| formula | space group | case | method | hole mass (harmonic mean over directions) [m_e] |
|---|---|---|---|---|
| ZrSnS4 | Imma | - | GLLB-SC | 0.730 |
| CdI2-type magnesium diiodide | P-3m1 | two-dimensional (2D) nanosheet, 1-layer-thick film | PW91 | 0.601 |